tantalum nitride (TaN) in P-62m, -1.5% biaxial strain in the (0001) plane
functional: DFT (PBEsol)
electronic DOS in a window of about ±0.2 eV centered on the Fermi energy: 0.095 states/eV per atom
energy relative to the unstrained structure: 11.76 meV per atom
mean biaxial stress (tension positive): -10.92 GPa

MoReS4 in P-6m2
functional: DFT (LDA)
electronic DOS in a window of about ±0.2 eV centered on the Fermi energy: 0.610 states/eV per atom

Ti2AlN3 in P-3m1, at 8 GPa
functional: DFT (r2SCAN)
electronic DOS in a window of about ±0.2 eV centered on the Fermi energy: 0.248 states/eV per atom

NaNbO2 in P3m1
functional: DFT (PBE)
electronic DOS in a window of about ±0.2 eV centered on the Fermi energy: 0.520 states/eV per atom

Pt5InP in P4/mmm
functional: DFT (PBE)
electronic DOS in a window of about ±0.2 eV centered on the Fermi energy: 0.186 states/eV per atom

B2 NiGa in Pm-3m
functional: DFT (PBE)
electronic DOS in a window of about ±0.2 eV centered on the Fermi energy: 0.450 states/eV per atom
⟨v_F⟩: 7.060 10⁵ m/s
G_VRH: 41.22 GPa
VRH-averaged elastic modulus E: 113.4 GPa
C11: 171.1 GPa
C12: 141.7 GPa

RuCoNiSi6 in I4mm, at 4.5 GPa
functional: DFT (PBEsol)
electronic DOS in a window of about ±0.2 eV centered on the Fermi energy: 0.348 states/eV per atom

Pt2SSe3 in P3m1, +2.4% uniaxial strain along [11-20]
functional: DFT (PBE)
remark: doubtful
electronic DOS in a window of about ±0.2 eV centered on the Fermi energy: 0.214 states/eV per atom

Ga2AsSb in P3m1, on the lattice of In2AsSb
functional: DFT (PBE)
remark: doubtful
electronic DOS in a window of about ±0.2 eV centered on the Fermi energy: 0.071 states/eV per atom

SbVSe4 in P3m1
functional: r2SCAN+rVV10
electronic DOS in a window of about ±0.2 eV centered on the Fermi energy: 0.598 states/eV per atom
spin polarisation in the vicinity of the Fermi level: 43.95 %
largest local magnetic moment (spin contribution): 1.515 μB

TaP in P-6m2, on the lattice of MoP
functional: DFT (PBE)
electronic DOS in a window of about ±0.2 eV centered on the Fermi energy: 0.153 states/eV per atom
⟨v_F⟩: 4.518 10⁵ m/s
G_VRH: 150.1 GPa
VRH-averaged elastic modulus E: 384.7 GPa
C11: 379.7 GPa
C12: 193.7 GPa

PbTiCSn in Pmm2
functional: DFT (r2SCAN)
electronic DOS in a window of about ±0.2 eV centered on the Fermi energy: 0.554 states/eV per atom

CoPtNi2 in P2/m
functional: r2SCAN+rVV10
electronic DOS in a window of about ±0.2 eV centered on the Fermi energy: 0.786 states/eV per atom
⟨v_F⟩: 3.373 10⁵ m/s
spin polarisation in the vicinity of the Fermi level: -60.08 %
largest local magnetic moment (spin contribution): 2.023 μB

Fe3Co in R-3m
functional: DFT (r2SCAN)
electronic DOS in a window of about ±0.2 eV centered on the Fermi energy: 0.309 states/eV per atom
⟨v_F⟩: 6.287 10⁵ m/s
spin polarisation in the vicinity of the Fermi level: -23.23 %
largest local magnetic moment (spin contribution): 2.603 μB

Cs2HfVBr6 in P-3m1
functional: DFT (PBEsol)
electronic DOS in a window of about ±0.2 eV centered on the Fermi energy: 0.371 states/eV per atom
spin polarisation in the vicinity of the Fermi level: -78.35 %
largest local magnetic moment (spin contribution): 1.685 μB

tungsten disilicide (WSi2) in P6/mmm
functional: DFT (PBEsol)
electronic DOS in a window of about ±0.2 eV centered on the Fermi energy: 0.415 states/eV per atom
⟨v_F⟩: 8.223 10⁵ m/s
relative energy vs. the P6222 polymorph: 615.0 meV per atom